Calculations on an added carbon atom in amorphous Ta50N32O18 (single cell, most stable site, Ta neighbors at 2.13, 2.17, 2.17, 2.18, 2.38, 2.41 Å) with r2SCAN meta-GGA (remark: a most stable site has a host atom moved to another place, and a lower one may have been missed; a learned potential made the glass) yield a C vibrational frequency (frozen host, lowest of three modes) of 422 1/cm, a frequency of the second-lowest of the three carbon vibrational modes with the host held fixed of 657 1/cm and a highest of the three normal-mode frequencies of carbon in a rigid host of 710 1/cm.